Computed values

compound; space group; functional; opaque-surface solar absorptance α_sol [%]; luminous transmittance T_lum for a 10 nm thin film [%]; width of the hyperbolic frequency range [eV]; average interband ε₂ between 800 and 2500 nm
YTe2; C2/m; r2SCAN+rVV10; 64; 39; 0.00; 5.4